Computed values

When silver aluminum ditelluride (Pmn21, #31) is calculated with SevenNet-0 (machine-learned potential) (remark: without LO-TO splitting), the highest zone-center phonon frequency is 323 cm-1.
When ScZr2Zn3 (P4/mmm, #123) is calculated with PET-MAD-S 1.6 (machine-learned potential) (remark: without LO-TO splitting), the highest zone-center phonon frequency is 207 cm-1.